[vdW-DF-cx] tetragonal gamma-LiAlO2: calculated band gap = 4.71 eV
[PBE+D3] Nb3Se5Cl7 (P21/m): calculated band gap = 0.85 eV [observed: band gap = 1.49 eV (monoclinic, 300 K)]